Calculated properties

Q: What does rev-vdW-DF2 give for an adlayer of acac on Al/Cu-terminated θ-CuAl2(101) (1.88 nm² cell, acac: acetylacetonate) (remark: not checked against measurements; at best metastable in rev-vdW-DF2; lies above a mixture of thinner and denser layers in rev-vdW-DF2)?
A: The integral formation energy per adsorbate at 2.7 nm⁻² coverage, vs. CH4(g), H2O(g) and H2(g) is 3.63 eV.